First-principles data

We ran RPBE ΔSCF on r2SCAN+rVV10 geometries on a surface Ti atom (bonded to 5 N, and to N of the adsorbate; 0.1 Å below the adsorbate-free surface's top heavy atom) beside intact adsorbed NH3 on clean TiN(100) (coverage 0.86 × 10¹⁴ cm⁻²) (remark: its lab check passed, but had no case like this; its calibration, in a metal, may not carry over) and found that its core-level Ti 2p3/2 binding energy (from the Fermi level, calibrated to one measured line) is 454.87 eV. When a surface Ti atom (bonded to 4 Si, and to O of the adsorbate; 0.2 Å above the adsorbate-free surface's top heavy atom) beside reacted O3 (split into 3 × O (on Si and Ti)) on bare TiSi2 (001) substrate (C54 phase) (coverage 0.64 × 10¹⁴ cm⁻²) is calculated with RPBE ΔSCF on r2SCAN+rVV10 geometries (remark: its lab check passed, but had no case like this; the thin slab distorts; the surface is metastable, as it has a lower form; its calibration, in a metal, may not carry over; other products may be lower), the core-level Ti 2p3/2 binding energy (from the Fermi level, calibrated to one measured line) is 454.45 eV. We ran r2SCAN ΔSCF on r2SCAN+rVV10 geometries on a Ti atom (bonded to 4 Cl, and to 4 Al of the surface) of intact adsorbed TiCl4 on bare Al(111) (coverage 0.91 per nm²) (remark: its lab check passed, but had no case like this; its calibration, in a metal, may not carry over; less sure for a transition metal in a compound) and found that its core-level Ti 2p3/2 binding energy (from the Fermi level, calibrated to one measured line) is 454.82 eV. When a Ti atom (bonded to 1 O at 1.95 Å and 5 N at 2.01 to 2.33 Å; 2.4 Å from the defect's centre; in the electrode's outer plane) at an O vacancy (2.1 Å into the monoclinic HfO2(010) from the electrode's outer plane) in a stack of MIM structure with a monoclinic HfO2(010) dielectric, TiN(001) electrodes and 7.5 × 10¹⁴ cm⁻² of excess O is calculated with PBEsol ΔSCF on r2SCAN geometries (remark: atoms' shifts narrowly missed their lab check; one small model of the interface; includes a wider rearrangement of the stack), the core-level Ti 2p3/2 binding energy (from the Fermi level, calibrated to one measured line) is 456.35 eV, the core-level Ti 2p binding-energy shift (relative to the mean line inside the electrode without the defect) is 0.77 eV, the initial-state part of the Ti 2p shift (relative to the mean line inside the electrode without the defect) is 0.60 eV and the final-state (screening) part of the Ti 2p shift (relative to the mean line inside the electrode without the defect) is 0.17 eV. We ran HSE06 ΔSCF on r2SCAN+rVV10 geometries on a Ti atom (in Cl2HOTi; bonded to O and 2 Cl, and to 2 O of the surface) of the adsorbed product of the step O-TiCl3* + H2O → O-TiCl2(OH)* + HCl (earlier: TiCl4 binds at O-H and loses Cl as HCl) on hydroxylated anatase TiO2(001) at a terminal OH coverage of 4.7 nm⁻² (coverage 0.78 × 10¹⁴ cm⁻²) (remark: its lab check passed, but had no case like this; the real surface's full reconstruction is left out; its calibration, in a metal, may not carry over; the product may have lower forms; less sure, as electrons probably drifted into a level that the hole pulls down; less sure for a transition metal in a compound) and found that its core-level Ti 2p3/2 binding energy (from the vacuum level of the adsorbate-free surface, calibrated to one measured line) is 463.68 eV. We ran r2SCAN ΔSCF on a Ti atom (bonded to 1 O at 1.98 Å and 5 N at 2.09 to 2.14 Å; 2.2 Å from the defect's centre; in the electrode's outer plane) at an O vacancy (2.0 Å into the monoclinic ZrO2(010) from the electrode's outer plane) in a stack of MIM structure with a monoclinic ZrO2(010) dielectric, TiN(001) electrodes and 5.5 × 10¹⁴ cm⁻² of excess O (remark: atoms' shifts narrowly missed their lab check; one small model of the interface; includes a wider rearrangement of the stack; atoms move off their sites; the defect has rebonded away from its first site) and found that its core-level Ti 2p3/2 binding energy (from the Fermi level, calibrated to one measured line) is 455.89 eV and its core-level Ti 2p binding-energy shift (relative to the mean line inside the electrode without the defect) is 0.85 eV. When a Ti atom (in I2Ti; bonded to 2 I, and to 4 Ir of the surface) of reacted TiI4 (split into I2Ti (on Ir) and 2 × I (on Ir)) on bare Ir(111) (coverage 0.98 per nm²) is calculated with RPBE ΔSCF on r2SCAN+rVV10 geometries (remark: its lab check passed, but had no case like this; its calibration, in a metal, may not carry over; other products may be lower; less sure for a transition metal in a compound), the core-level Ti 2p3/2 binding energy (from the Fermi level, calibrated to one measured line) is 454.36 eV. When a Ti atom (bonded to 4 I, and to O of the surface) of intact adsorbed TiI4 on hydroxylated α-cristobalite SiO2(101) (single silanols, 4.9 OH/nm²) (coverage 0.61 × 10¹⁴ cm⁻²) is calculated with PBEsol ΔSCF on r2SCAN+rVV10 geometries (remark: its lab check passed, but had no case like this; its calibration, in a metal, may not carry over; less sure for a transition metal in a compound), the core-level Ti 2p3/2 binding energy (from the vacuum level of the adsorbate-free surface, calibrated to one measured line) is 462.30 eV. We ran r2SCAN ΔSCF on a Ti atom (bonded to 3 N at 1.99 to 2.09 Å, 2 O at 2.15 Å and 1 F at 2.42 Å; bonded to the added F; in the electrode's outer plane that the polarization points away from) at F on O's site (1.3 Å outside the electrode's outer plane that the polarization points away from) in a stack of TiN(111)/orthorhombic Hf0.5Zr0.5O2/TiN(111) stack with 5.6 additional O atoms per nm² (remark: atoms' shifts narrowly missed their lab check; one small model of the interface; the oxide has a head-to-head domain wall) and found that its core-level Ti 2p3/2 binding energy (from the Fermi level, calibrated to one measured line) is 454.85 eV and its core-level Ti 2p binding-energy shift (relative to the mean line inside the electrode without the defect) is -0.30 eV. When a Ti atom (bonded to 1 C at 2.13 Å, 1 O at 2.41 Å and 4 Al at 2.76 to 3.10 Å; bonded to the added O; in the electrode's outer plane) at interstitial O (2.1 Å into the monoclinic HfO2(001) from the electrode's outer plane) in a stack of monoclinic HfO2(001) sandwiched between Ti3AlC(001) electrodes is calculated with r2SCAN ΔSCF (remark: atoms' shifts narrowly missed their lab check; one small model of the interface; includes a wider rearrangement of the stack; the stack's own moments are left out), the core-level Ti 2p3/2 binding energy (from the Fermi level, calibrated to one measured line) is 454.39 eV and the core-level Ti 2p binding-energy shift (relative to the mean line inside the electrode without the defect) is 0.22 eV.